Task: estimate the rev-vdW-DF2 result for atomic hydrogen adsorbed on rhodium (111) with chlorine preadsorbed at 7.0 atoms/nm² (1.01 nm² cell).
Answer: minimum adsorbate–surface H–Rh distance 1.80 Å